DFT results

DD-PBE0 predicts that a substitutional nitrogen impurity (N_O) in amorphous In-Ga-Zn-O of composition In:Ga:Zn = 1:1:4 (O site with nearest neighbors before doping at 1.91, 1.95, 1.96 Å (Zn) and 2.18 Å (In), E_C − E_F = 0, energies referred to ½N2 and ½O2) (remark: a learned potential made the glass; not checked against measurements, and a related check on crystals missed; one site in one model) has a charged-state formation energy (q = +1) of 6.48 eV and a charged-state formation energy (q = -1) of 4.03 eV.